DFT results

wurtzite AlN alloyed with Mg and Ge at 25% and 25% of the cation sites, respectively, unstressed, one Al24Mg12Ge12N48 SQS, +P to −P along the lowest unconstrained path located, 48 f.u. switched / GGA-PBEsol (remark: not checked against measurements) / switching barrier E_b: 89.5 meV per formula unit
wurtzite AlN with Zn on 16.7% of the cation sites and Si on 16.7% of the cation sites, (0001) film at 0% biaxial strain, one quasi-random Al32Zn8Si8N48 cell, uniform polarization reversal through the layered hexagonal structure / HSE06 on r2SCAN+rVV10 geometries (remark: not checked against measurements) / switching barrier E_b: 510.2 meV per formula unit
wurtzite ZnO alloyed with Cd at 25% of the cation sites, (0001) film with ε_xx = ε_yy = +2% in the film plane, one Zn36Cd12O48 SQS supercell, all dipoles reversed together via the layered hexagonal structure / DFT-LDA (remark: not checked against measurements) / switching barrier E_b: 152.2 meV per formula unit / energy of the polarization-reversed state with respect to the starting state, for a fixed dopant arrangement: 0.6 meV per formula unit / half of the polarisation reversal 2P_s along the c-axis: 72.5 μC cm⁻²
polar orthorhombic (Pca21) HfO2 with N on 3.12% of the anion sites and compensating vacancies on 1.56% of the O sites, (111) film at 0% biaxial strain, Hf32O61N2 cell, lowest unconstrained path found for polarization reversal in 32 formula units / r2SCAN+rVV10 (remark: not checked against measurements) / switching barrier E_b: 54.2 meV per formula unit
Hf0.5Zr0.5O2:Ti (Pca2₁, Ti on 12.5% of cation sites), (001) thin film, -2% epitaxial strain, one Hf14Zr14Ti4O64 SQS supercell, lowest unconstrained path found for ferroelectric switching of 32 f.u. / DFT-LDA (remark: not checked against measurements; the path passes a structure below both polar states) / switching barrier E_b: 22.9 meV per formula unit
wurtzite GaN alloyed with Mg and Zr at 8.33% and 8.33% of the cation sites, respectively, (0001) thin film, 0% epitaxial strain, one Ga40Mg4Zr4N48 SQS supercell, lowest unconstrained path found for ferroelectric switching of 48 f.u. / r2SCAN+rVV10 (remark: not checked against measurements) / switching barrier E_b: 103.7 meV per formula unit
ZrO2 (polar orthorhombic, No. 29) doped with Mg and Nb on 3.12% and 6.25% of the cation sites respectively, zero external stress, single Zr29Nb2MgO64 SQS cell, concerted ferroelectric switching via tetragonal geometry / r2SCAN+rVV10 (remark: not checked against measurements) / switching barrier E_b: 35.0 meV per formula unit / energy of the polarization-reversed state with respect to the starting state, for a fixed dopant arrangement: -0.3 meV per formula unit / half of the polarisation reversal 2P_s along the c-axis: 53.4 μC cm⁻²
wurtzite ZnO doped with Y (8.33% of cation sites), charge-compensated by cation vacancies (4.17% of cation sites), unstressed, one Zn42Y4O48 SQS, +P to −P along the lowest unconstrained path located, 48 f.u. switched / GGA-PBEsol (remark: not checked against measurements) / switching barrier E_b: 52.2 meV per formula unit